Calculations on tetragonal InZnSc6 (space group P4/mmm) with DFT (r2SCAN) yield an In 5p orbital occupancy per atom of 3.0 and an In 5p-band center vs. EF (occupied states) of -1.87 eV.

With r²SCAN+rVV10, we obtain for orthorhombic SiSeS (space group Ima2) a Si 3p orbital occupancy per atom of 2.2, a Se 4p orbital occupancy per atom of 4.4, a centre of gravity of the occupied Se 4p states with respect to the top of the valence band of -2.23 eV, a S 3p orbital occupancy per atom of 4.5 and a centre of gravity of the occupied S 3p states with respect to the top of the valence band of -2.84 eV.